We ran r2SCAN meta-GGA on the (0 0 1) surface of barium tungstate (BaWO$_4$) (P2$_1$/m) (t$_{film}$ = 14.6 Å) and found that its calculated minimum direct band gap is 3.036 eV.
When HfMgAs$_2$(10$\bar{1}$0) surface (R$\bar{3}$m) (t$_{film}$ = 6.6 Å) is calculated with HSE06 hybrid DFT, the D(E) averaged from about 0.2 eV below to about 0.2 eV above E$_F$ is 0.312 states/eV per atom.
We ran DFT-LDA on Fe$_4$La$_2$AsPN$_2$ (Amm2) and found that its D(E) averaged from about 0.4 eV below to about 0.4 eV above E$_F$ is 0.899 states/eV per atom, its DOS spin polarization near E$_F$ is -30.69 % and its largest atomic spin magnetic moment is 1.875 μB.
When eta-Ti$_3$N$_2$(11$\bar{2}$0) surface (t$_{film}$ = 7.5 Å) is calculated with r2SCAN meta-GGA, the D(E) averaged from about 0.2 eV below to about 0.2 eV above E$_F$ is 0.608 states/eV per atom.